We ran r2SCAN on RbCuO (space group Cmcm) and found that its formation enthalpy is -1.05 eV/atom. When PdRhO4 (space group Cmmm) is calculated with PBEsol (remark: the magnetic order is undecided), the total magnetic moment per atom is 0.00 Bohr magnetons per atom.